ordered Hf₀.₅Zr₀.₅O₂ in P4̄m2, No. 115, ε_[001] = +1%, uniaxial by WC → CBM effective mass 0.89 m₀